We ran PBE on monoclinic PtPdGeSi (P2₁/m, no. 11) and found that its density of states N(E) averaged over approximately EF ± 0.2 eV is 0.263 states/eV per atom. We ran PBEsol on the (11-20) facet of hexagonal AlB₂ (P6/mmm, no. 191) (4.5-Å-thick slab) and found that its density of states N(E) averaged over approximately EF ± 0.2 eV is 0.320 states/eV per atom. When the (110) facet of tetragonal Ti₂AuCu (P4mm, no. 99) (6.8-Å-thick slab) is calculated with WC, the density of states N(E) averaged over approximately EF ± 0.2 eV is 1.022 states/eV per atom. When the (100) facet of orthorhombic Ag₃Sb (Pmmn, no. 59) (4.9-Å-thick slab) is calculated with PBE, the density of states N(E) averaged over approximately EF ± 0.2 eV is 0.210 states/eV per atom. When the (110) facet of orthorhombic CuSn₄ (Ccce, no. 68) (8.5-Å-thick slab) is calculated with AM05 (remark: doubtful), the density of states N(E) averaged over approximately EF ± 0.2 eV is 0.416 states/eV per atom. When the (010) surface of WMoGeSi3 (Amm2) (9.1 Å film) is calculated with LDA, the density of states N(E) averaged over approximately EF ± 0.2 eV is 0.485 states/eV per atom. We ran AM05 on the (001) facet of monoclinic Ni₃Al₄ (C2/m, no. 12) (13.5-Å-thick slab) and found that its density of states N(E) averaged over approximately EF ± 0.2 eV is 0.532 states/eV per atom. We ran PBEsol on the (10-10) facet of hexagonal HfNi₂Sb (P6₃/mmc, no. 194) (3.6-Å-thick slab) and found that its density of states N(E) averaged over approximately EF ± 0.2 eV is 1.047 states/eV per atom. When a (001) thin film of W₂Mo₅ (approximately 10 Å thick, {411} in cubic notation, with niobium replacing the outermost molybdenum) is calculated with PBE, the density of states N(E) averaged over approximately EF ± 0.2 eV is 0.856 states/eV per atom. When the (100) facet of orthorhombic MnFeCo (Fmm2, no. 42) (4.1-Å-thick slab) is calculated with PBE, the density of states N(E) averaged over approximately EF ± 0.2 eV is 1.312 states/eV per atom, the electron spin polarization in an energy window around EF is -42.81 % and the largest local magnetic moment (spin contribution) is 3.669 μB. When rhombohedral In₂NP (R3m, no. 160) is calculated with r²SCAN, the density of states N(E) averaged over approximately EF ± 0.2 eV is 0.098 states/eV per atom. When the (111) surface of Pd (Fm-3m) (18.2 Å film) is calculated with r²SCAN, the density of states N(E) averaged over approximately EF ± 0.2 eV is 2.114 states/eV per atom. We ran r²SCAN on the (010) facet of orthorhombic NbW₂MoSi₈ (Cmmm, no. 65) (7.9-Å-thick slab) and found that its density of states N(E) averaged over approximately EF ± 0.2 eV is 0.440 states/eV per atom. When the (010) facet of monoclinic Ag₂CuSn (Pm, no. 6) (20.6-Å-thick slab) is calculated with r²SCAN, the density of states N(E) averaged over approximately EF ± 0.2 eV is 0.272 states/eV per atom. When the (110) facet of orthorhombic PdNiGe₂ (Pmm2, no. 25) (9.7-Å-thick slab) is calculated with r²SCAN (remark: doubtful), the density of states N(E) averaged over approximately EF ± 0.2 eV is 0.293 states/eV per atom. We ran PBEsol on the (001) surface of B20 NiSi (P213) (4.5 Å film) (remark: doubtful: the average over energy may be far from the value at the Fermi level itself, and can even change the other way) and found that its density of states N(E) averaged over approximately EF ± 0.2 eV is 0.327 states/eV per atom. When the (001) facet of monoclinic Ru₂Rh (C2/c, no. 15) (6.4-Å-thick slab) is calculated with r²SCAN, the density of states N(E) averaged over approximately EF ± 0.2 eV is 1.381 states/eV per atom. We ran PBEsol on monoclinic HfTiMo₂Si₄ (C2/m, no. 12) and found that its density of states N(E) averaged over approximately EF ± 0.2 eV is 0.297 states/eV per atom. We ran r²SCAN on the (100) surface of YRu2Si2 (I4/mmm) (6.2 Å film) (remark: doubtful: the average over energy may be far from the value at the Fermi level itself, and can even change the other way) and found that its density of states N(E) averaged over approximately EF ± 0.2 eV is 0.636 states/eV per atom. When trigonal CoNiSbI (P3m1, no. 156) is calculated with PBEsol, the density of states N(E) averaged over approximately EF ± 0.2 eV is 0.768 states/eV per atom. When PtNi2 (Immm) is calculated with vdW-DF-C09, the density of states N(E) averaged over approximately EF ± 0.2 eV is 1.532 states/eV per atom, the Fermi-surface average of vF is 2.651 10⁵ m/s, the electron spin polarization in an energy window around EF is -68.38 % and the largest local magnetic moment (spin contribution) is 0.668 μB. When orthorhombic Fe₃CoPdNi (Amm2, no. 38) is calculated with PBE, the density of states N(E) averaged over approximately EF ± 0.2 eV is 0.869 states/eV per atom, the electron spin polarization in an energy window around EF is -65.77 % and the largest local magnetic moment (spin contribution) is 2.854 μB. We ran PBE on the (001) facet of orthorhombic AuCuIn (Cmcm, no. 63) (11.3-Å-thick slab) and found that its density of states N(E) averaged over approximately EF ± 0.2 eV is 0.366 states/eV per atom. We ran LDA on the (10-10) facet of rhombohedral IrPt (R-3m, no. 166) (6.3-Å-thick slab) and found that its density of states N(E) averaged over approximately EF ± 0.2 eV is 1.391 states/eV per atom.